Calculated properties

## HfSiC2 in No. 186, (10-10) slab, 14.6 Å thick layer
PBE results
electron work function: 4.29 eV